Calculations on one He atom in Si₄₀O₄₀N₁₈C₁₀H₁₄ model of amorphous SiOCN with 11 at.% hydrogen (most favorable site in one cell, center to nearest glass atom 2.88 Å before insertion, shortest contact after insertion 2.87 Å for He–H) with PBE0-D3(BJ) on r2SCAN+rVV10 geometries (remark: not checked against measurements; the glass is a bond-switching model) yield an E_sol (vs. free gas, < 0 if bound) of -0.05 eV.

With r2SCAN on r2SCAN+rVV10 geometries, we obtain for one triplet O2 molecule in porous organosilicate glass (SiCOH) with two methyl groups to three Si (modelled as Si27C18O45H54) (at one cell's lowest site, centred 2.6 Å from the nearest atom of the undisturbed glass, closest contact O to H 2.58 Å) (remark: not checked against measurements; the glass is a bond-switching model; the search can miss sites where the gas takes an electron or reacts) an E_sol (vs. free gas, < 0 if bound) of -0.05 eV.

With rev-vdW-DF2 on r2SCAN+rVV10 geometries, we obtain for one CO2 molecule in amorphous SiCN:H with a hydrogen content of 21 at.% (simulation cell Si₄₆N₃₂C₂₆H₂₈) (most favorable site in one cell, center to nearest glass atom 1.59 Å before insertion, shortest contact after insertion 1.94 Å for O–H) (remark: not checked against measurements; the glass is a bond-switching model; for the intact gas, which may also react with the glass) an E_sol (vs. free gas, < 0 if bound) of 0.59 eV.

Calculations on a H interstitial defect in MoN [#62] (H at its most stable position, relative to H₂ gas) with PBEsol on rescaled r2SCAN geometries (remark: not checked against measurements; the defect's cell may have distorted, which slightly raises its energy) yield a solution energy without ZPE correction of 1.89 eV and a solution energy with zero-point vibrational energy (ZPVE) evaluated at the r2SCAN level of 2.01 eV.

With r2SCAN+rVV10 on rescaled r2SCAN geometries, we obtain for an O interstitial defect in TiB₂ [#191] (most stable position, O coordination: 1 B, O source: O₂(g)) (remark: not checked against measurements) a solution energy without ZPE correction of 2.34 eV and a solution energy with zero-point vibrational energy (ZPVE) evaluated at the r2SCAN level of 2.42 eV.

Calculations on Sn incorporated on the Al sublattice in CuAl₂ [#140] with r2SCAN meta-GGA (remark: not checked against measurements) yield a solution energy of Sn relative to bulk Sn and bulk Al of 0.70 eV.

Calculations on one Ne atom in amorphous sp²-bonded BN (at one cell's lowest site, centred 2.86 Å from the nearest atom of the undisturbed glass, closest contact Ne to N 2.90 Å) with r2SCAN+rVV10 (remark: not checked against measurements; the glass is a bond-switching model) yield an E_sol (vs. free gas, < 0 if bound) of -0.14 eV and a zero-point vibrational energy (ZPVE) correction to the solution energy of 0.02 eV.

Calculations on one Ne atom in a-SiO₂ after densification (at one cell's lowest site, centred 3.02 Å from the nearest atom of the undisturbed glass, closest contacts Ne to O 3.03 Å and Ne to O 3.03 Å) with r2SCAN+rVV10 (remark: not checked against measurements; the glass is a bond-switching model) yield an E_sol (vs. free gas, < 0 if bound) of -0.17 eV and a zero-point vibrational energy (ZPVE) correction to the solution energy of 0.01 eV.

With optB86b-vdW on r2SCAN geometries, we obtain for Zn on Al's site in NiAl [Pm-3m] (rich limits set by the pure elements or spontaneous vacancies, ignoring other compounds) (remark: not checked against measurements) a defect formation energy of dissolved Zn, Ni-rich chemical potentials, bulk Zn reference of -0.53 eV and a defect formation energy of dissolved Zn, Al-rich chemical potentials, bulk Zn reference of 0.54 eV.

Calculations on one CO2 molecule in methylated silica glass (SiCOH) with equal numbers of methyl groups and Si atoms (simulation cell Si₂₂C₂₂O₃₃H₆₆) (most favorable site in one cell, center to nearest glass atom 2.42 Å before insertion, shortest contact after insertion 2.48 Å for O–H) with rev-vdW-DF2 on r2SCAN+rVV10 geometries (remark: not checked against measurements; the glass is a bond-switching model) yield an E_sol (vs. free gas, < 0 if bound) of -0.32 eV.

Calculations on an excess Cu atom in non-crystalline La₂Hf₂O₇ (defect charge +2, EF at mid-gap, mean over cells (lowest-energy site in each)) with HSE06 on r2SCAN geometries (remark: not checked against measurements; a learned potential made the glass) yield a solution energy referenced to the isolated Cu atom of -1.70 eV.

Calculations on Al incorporated on the P sublattice in MoP [#187] (chemical potentials bounded by the elemental phases or spontaneous vacancy formation, competing compounds not considered) with r2SCAN meta-GGA (remark: not checked against measurements) yield a defect formation energy of dissolved Al, Mo-rich chemical potentials, bulk Al reference of 0.36 eV and a defect formation energy of dissolved Al, P-rich chemical potentials, bulk Al reference of 1.77 eV.